Simulation summary

## rutile TiO2 (P42/mnm), Ta on Ti's site, charge 0, spin 1/2, about C2v symmetry, nucleus: Ti with 6 O at 1.92 to 2.00 Å, 3.56 Å from the atom with the most spin, mean of 2 alike
r2SCAN on HSE06 geometries results
remark: hardly checked against measurements for such a metal; the defect's images may have set the spin's place; much of the isotropic part may be the PAW potential's error; the orbital term is left out, and may be large; in a test radical the isotropic part was over 25% off the all-electron value
isotropic ⁴⁷Ti hyperfine coupling a: -1.75 MHz